a single Re adatom on α-cristobalite SiO2(101) with 4.9 F per nm² (unreacted with the surface) was studied in DFT (PBEsol) (remark: the same calculation in r2SCAN+rVV10 missed its lab check; rests on an intact structure that is metastable against reacting with the surface), where its adatom binding energy Eb, free-atom reference (positive = bound) equals 0.06 eV.

Within rev-vdW-DF2, a lone Bi adatom on pristine Ge(100) (asymmetric dimers, p(2×2) periodicity) (unreacted adsorbed state) (remark: the same calculation in r2SCAN+rVV10 missed its lab check; may include a change of the surface itself) is found to have an adatom binding energy Eb, free-atom reference (positive = bound) of 2.47 eV.

Within HSE06+D3(BJ)//r2SCAN+rVV10, a single Au adatom on Si(111):CH3 with every top Si atom bearing one CH3 (unreacted adsorbed state) (remark: the same calculation in r2SCAN+rVV10 missed its lab check; may include a change of the surface itself; an atom lies within the surface; the intact adatom is only metastable) is found to have an adatom binding energy Eb, free-atom reference (positive = bound) of 0.42 eV.

Within DFT (PBEsol), a single Pt adatom on θ-TaN(0001) carrying a complete NH layer on the next N sites (unreacted adsorbed state) (remark: the same calculation in r2SCAN+rVV10 missed its lab check; the program warned about an electronic state; an idealized termination) is found to have an adatom binding energy Eb, free-atom reference (positive = bound) of 2.27 eV.